DFT results

Crystal, Space group, Functional, Remark, Formation energy from the elements [eV atom⁻¹]
scandium indium nitride (ScIn₂N₃), P-3m1, SevenNet-0 (machine-learned potential), -, -0.47
Ag2Bi2O2SSe, P4mm, PBEsol, doubtful: it includes the strain energy of another functional's geometry, -0.66
ordered Si₀.₁₂₅Ge₀.₈₇₅, P-4m2, MACE-MPA-0 (machine-learned potential), -, 0.01
lead cadmium sulfide (Pb₅CdS₆), P-3m1, HSE06, -, -0.57
MgZnSeTe, Cc, PBEsol, -, -0.76
Ga4N3P, P3m1, MS1, -, -0.26
ordered GaAs₀.₇₅Sb₀.₂₅, P-4m2, r²SCAN+SOC, -, -0.38
W-Pt compound WPt₂, I4/mmm, LDA, -, -0.22
LiZrNO, P-6m2, PBEsol, -, -2.14
calcium iron oxide (CaFeO₂), P4/mmm, RPA@r²SCAN, -, -2.24
scandium tantalum phosphide (ScTaP₂), R-3m, HSE06, -, -1.18
GaAl₂NP₂, Cm, r²SCAN, -, -0.74